At the DFT (PBE) level, Br10I2Na3Y3 (P2/m) shows a cell volume per atom of 48.2 A^3/atom.
According to DFT (r2SCAN), KGaSn2S6 (P1) has a ΔH_f of -0.77 eV atom⁻¹.
According to r2SCAN+rVV10, Ba2S3Te (Pmc21) has a net magnetization of 0.00 μB/atom.
According to hybrid DFT (HSE06), KTlI2 (C2/m) has a calculated VBM–CBM gap of 3.63 eV.
According to DFT (r2SCAN), Ba5CdGe3 (P63/mcm) has a largest site-resolved magnetic moment of 0.16 Bohr magnetons, a μ_0M_s of 0.03 T, a magnitude of the spin polarisation of the Fermi-level density of states of 26 % and an energy change from FM to the most stable non-FM ordering of 2 meV per magnetic atom.
At the DFT (r2SCAN) level, Ga5Sr3 (P-62m) shows a cell volume per atom of 26.3 A^3/atom.
At the DFT (r2SCAN) level, CaLi4O3 (R-3m) shows a B_0 of 94 GPa.
At the DFT (r2SCAN) level, DyPtSn (P-62m) shows a ΔH_f of -1.20 eV atom⁻¹.
At the hybrid DFT (HSE06) level, TlHg2GaSe4 (P-421c) shows a calculated VBM–CBM gap of 2.23 eV.
According to DFT (r2SCAN), CaIn2P2 (P63/mmc) has a calculated VBM–CBM gap of 0.84 eV.
According to DFT (r2SCAN), H7IrNa2 (Cmcm) has a cell volume per atom of 10.4 A^3/atom.
At the r2SCAN+rVV10 level, CrRuSb4 (P2/m) shows a density of 8.03 g/cc, an energy relative to competing phases of 36 meV/atom, a cohesive energy of the solid of 3.77 eV atom⁻¹ and a DOS(E_F) of 0.22 per eV per atom.
According to derived from r2SCAN and from AFQMC on cohesion (with the RPA's size correction), zabuyelite (dilithium carbonate) has a cohesive energy per unit volume (AFQMC) of 0.543 eV/Å³.
At the DFT (r2SCAN) level, Na2CoSe2 (Ibam) shows a largest site-resolved magnetic moment of 2.23 Bohr magnetons, a μ_0M_s of 0.00 T and an energy change from FM to the most stable non-FM ordering of -123 meV per magnetic atom.
According to PBEsol+DMFT at 600 K, Cr3F2IrO6 (Cmmm) (double counting: following, kelvin: 600) has a magnetic-ion contribution to the states at the poorer edge of the DMFT gap (0 if there is no gap or a wide band sets it) of 0.0 % and a mean persistent Cr moment (DMFT) of 2.8 Bohr magnetons.
At the DFT (r2SCAN) level, Cu3Au-type PbPt3 shows a density of 19.19 g/cc, an energy relative to competing phases of 35 meV/atom, a cohesive energy of the solid of 5.08 eV atom⁻¹ and a DOS(E_F) of 0.29 per eV per atom.
At the r2SCAN+U level, Ca3Co2O6 (C2/c) shows a density of 4.52 g/cc and an energy relative to competing phases of 31 meV/atom.
At the r2SCAN+U+rVV10 level, CoN2O2F4 (P-1) shows a net magnetization of 0.33 μB/atom.
According to DFT (PBE), O4SbSc (P2/c) has a ΔH_f of -2.29 eV atom⁻¹.
At the r2SCAN+U level, Cs3NiO2(O2)2 (P-1) shows a cell volume per atom of 22.8 A^3/atom.
At the r2SCAN+rVV10 level, KAgPdI6 (P-31c) shows a ΔH_f of -0.42 eV atom⁻¹.
According to hybrid DFT (HSE06), F2Hg4O (I-42d) has a calculated E_g (direct) of 2.31 eV.
According to DFT (r2SCAN), AgCr2Se3Cl (Ima2) has a density of 5.24 g/cc, an energy relative to competing phases of 25 meV/atom and a cohesive energy of the solid of 3.48 eV atom⁻¹.
According to r2SCAN+rVV10, KS2Sb (R-3m) has a ΔH_f of -0.81 eV atom⁻¹.